First-principles data

Mn₂SeS in I4̄2d by a study of an altermagnet's splitting in HSE06 (with r2SCAN+rVV10's k-mesh correction) => mean altermagnetic splitting in HSE06 0.054 eV
K₂MoCl₆ (potassium hexachloromolybdate(IV)) in I4/mmm by a test of r2SCAN's magnetic order (no splitting calculated) => mean altermagnetic splitting in HSE06 0.000 eV
KCrO₂ (potassium chromite) in I4̄2d by a test of r2SCAN's magnetic order (no splitting calculated) => mean altermagnetic splitting in HSE06 0.000 eV
NaAgMnTe2 in Fdd2 by a study of an altermagnet's splitting in HSE06 (with r2SCAN's k-mesh correction) (remark: from a coarse k-mesh) => mean altermagnetic splitting in HSE06 0.074 eV
CrYSiO₅ in C2/c by a test of r2SCAN+U's magnetic order (no splitting calculated) => mean altermagnetic splitting in HSE06 0.000 eV
monoclinic tungsten(IV) oxide by a test of r2SCAN+U's magnetic order (no splitting calculated) => mean altermagnetic splitting in HSE06 0.000 eV
IrKCl₄F₂ in C2/c by a study of an altermagnet's splitting in HSE06 (with r2SCAN's k-mesh correction) (remark: from a coarse k-mesh) => mean altermagnetic splitting in HSE06 0.018 eV
double perovskite PtNiLa₂O₆ by a test of r2SCAN+U's magnetic order (no splitting calculated) => mean altermagnetic splitting in HSE06 0.000 eV
Ga₂Co₂S₅ in C2 by a study of an altermagnet's splitting in HSE06 (with r2SCAN's k-mesh correction) => mean altermagnetic splitting in HSE06 0.090 eV
FeF₃ (ferric fluoride) in P4₂/mnm by a test of r2SCAN+U's magnetic order (no splitting calculated) => mean altermagnetic splitting in HSE06 0.000 eV
ReBr₂Cl₂ in Fdd2 by a study of an altermagnet's splitting in HSE06 (with r2SCAN+rVV10's k-mesh correction) => mean altermagnetic splitting in HSE06 0.054 eV
FeMn₂Cl₆ in P4₂/mnm by a study of an altermagnet's splitting in HSE06 (with r2SCAN+U+rVV10's k-mesh correction) (remark: from a coarse k-mesh) => mean altermagnetic splitting in HSE06 0.105 eV
FeO(OH) in Pca21 by a study of an altermagnet's splitting in HSE06 (with r2SCAN's k-mesh correction) => mean altermagnetic splitting in HSE06 0.086 eV
MnFeO3 in Cc by a study of an altermagnet's splitting in HSE06 (with r2SCAN's k-mesh correction) (remark: from a coarse k-mesh) => mean altermagnetic splitting in HSE06 0.062 eV
MnSe in P63mc by a test of r2SCAN+rVV10's magnetic order (no splitting calculated) => mean altermagnetic splitting in HSE06 0.000 eV
FeOF (iron(III) oxyfluoride) in Pmn2₁ by a study of an altermagnet's splitting in HSE06 (with PBEsol's k-mesh correction) => mean altermagnetic splitting in HSE06 0.096 eV
CuFeVO5 in C2/c by a study of an altermagnet's splitting in HSE06 (with r2SCAN's k-mesh correction) (remark: from a coarse k-mesh) => mean altermagnetic splitting in HSE06 0.057 eV
TlCuMn2Te3 in Cmme by a test of r2SCAN+rVV10's magnetic order (no splitting calculated) => mean altermagnetic splitting in HSE06 0.000 eV
CoTeO₃ (cobalt(II) tellurite) in Pnma by a study of an altermagnet's splitting in HSE06 (with r2SCAN+rVV10's k-mesh correction) => mean altermagnetic splitting in HSE06 0.017 eV
FeSbO₄ (ferric antimonate) in I4₁md by a study of an altermagnet's splitting in HSE06 (with r2SCAN's k-mesh correction) => mean altermagnetic splitting in HSE06 0.168 eV
V₃O₄ in I4₁md by a study of an altermagnet's splitting in HSE06 (with r2SCAN+U's k-mesh correction) => mean altermagnetic splitting in HSE06 0.083 eV
VOF₂ (vanadium(IV) oxyfluoride) in Pna2₁ by a study of an altermagnet's splitting in HSE06 (with r2SCAN+U's k-mesh correction) => mean altermagnetic splitting in HSE06 0.004 eV
TcNbO₄ in Pc by a study of an altermagnet's splitting in HSE06 (with r2SCAN's k-mesh correction) (remark: from a coarse k-mesh) => mean altermagnetic splitting in HSE06 0.114 eV
Fe₂CuTlTe₄ in Fmm2 by a study of an altermagnet's splitting in HSE06 (with r2SCAN+rVV10's k-mesh correction) (remark: from a coarse k-mesh) => mean altermagnetic splitting in HSE06 0.055 eV